Computed values

At the r2SCAN level, AlCrCo₂ in Fm3̄m shows a spin polarization of the current (negative for minority spin) of 100 %, a smallest principal plasma frequency of 2.87 eV, a largest plasma energy ħω_p along any direction of 2.87 eV, a ρ × λ of 16.8 10⁻¹⁶ Ω m², a ρ0λ along the optimal transport axis of 16.8 10⁻¹⁶ Ω m² and a highest ρλ among the transport axes of 16.8 10⁻¹⁶ Ω m². According to r2SCAN, Mg6Al7 in R-3m has a spin polarization of the current (negative for minority spin) of 0.00 %, a smallest principal plasma frequency of 5.35 eV, a largest plasma energy ħω_p along any direction of 7.01 eV, a ρ × λ of 11.4 10⁻¹⁶ Ω m², a ρ0λ along the optimal transport axis of 10.1 10⁻¹⁶ Ω m² and a highest ρλ among the transport axes of 15.0 10⁻¹⁶ Ω m².